Computed values

| Formula | Space group | Case | Method | Isotropic elastic dipole in charge state 0 (positive for lattice expansion) [eV] |
|---|---|---|---|---|
| cubic InP | F4̄3m, cubic | In-site W (WIn), lowest formation energy configuration for each q | r2SCAN meta-GGA | -4.2 |